rhombohedral TlCuO2 [R-3m] / r2SCAN / ρ: 8.15 g/cc / decomposition energy (negative if stable): 106 meV per atom / atomisation energy per atom: 3.57 eV/atom / DOS at EF: 0.26 per eV per atom
rhombohedral AlZr4S8 [R-3m] / r2SCAN / ΔEf: -1.64 eV/atom
Be2Ge3As2Te [P-4m2], neutral Ge vacancy, Ge-rich / r2SCAN+rVV10 / formation energy E_f: 2.50 eV
orthorhombic Li2Pt3Cu2 (120) surface [Ibam] / r2SCAN / work function φ: 3.94 eV
HfSb2 [I4/mcm] / r2SCAN+rVV10 / ρ: 9.91 g/cc / decomposition energy (negative if stable): 7 meV per atom / atomisation energy per atom: 4.58 eV/atom / DOS at EF: 0.14 per eV per atom
monoclinic Na3LiP4O12 [C2] / HSE06 / theoretical Eg (direct): 7.40 eV
Lu3Ga5O12 [Ia-3d], (100) surface / r2SCAN / surface energy γ: 1.73 J/m²
cubic GaTaF6 [Ia-3] / r2SCAN / ρ: 4.68 g/cc / decomposition energy (negative if stable): 27 meV per atom / atomisation energy per atom: 5.07 eV/atom
trigonal RbTaTeO6 [P-31c] / r2SCAN / ρ: 5.32 g/cc / decomposition energy (negative if stable): 89 meV per atom / atomisation energy per atom: 5.17 eV/atom
Sc3Zr6C8 [P3m1] / r2SCAN (remark: the magnetic order is undecided) / max. atomic moment: 0.10 μ_B / Js: 0.04 T / magnitude of the spin polarisation of the Fermi-level density of states: 23 %
orthorhombic RbNaTiGeO5 [Cmme] / HSE06 / theoretical Eg (direct): 5.02 eV / theoretical Eg (with SOC): 4.87 eV
Tl3TaSe4 [I-43m] / HSE06 / theoretical Eg (direct): 2.79 eV / theoretical Eg (with SOC): 2.36 eV